{"formula": "BiTeSe", "sg": "C2/m", "xc": "DFT-PBEsol", "average bond length from Bi to its 6 closest atoms [Å]": 3.004}